First-principles data

crystal	system	theory	remark	quadrupole coupling C_Q of ⁷¹Ga [MHz]
amorphous In-Ga-Zn-O (In:Ga:Zn = 1:4:1)	Ga atom (bonded to 5 O; to 4 O without the defect; 2.92 Å from the defect) at an O vacancy (charge +2; the missing O was bonded to 3 Ga; nearest metals Ga at 2.4 Å, Ga at 2.7 Å, Ga at 2.9 Å, Ga at 3.3 Å and Ga at 3.5 Å)	LAK on r2SCAN geometries	such values missed their lab check; a learned potential made the glass	-32.4
amorphous In-Ga-Zn-O (In:Ga:Zn = 1:1:2)	Ga atom (bonded to 4 O; 3.18 Å from the defect) at two interstitial H from a split H2 (charge 0; as one H on metal and a hydroxyl; the metals nearest to either H are Zn at 1.6 Å, Zn at 2.5 Å, In at 2.6 Å, In at 2.6 Å and In at 2.8 Å)	LAK on r2SCAN geometries	such values missed their lab check; a learned potential made the glass	22.7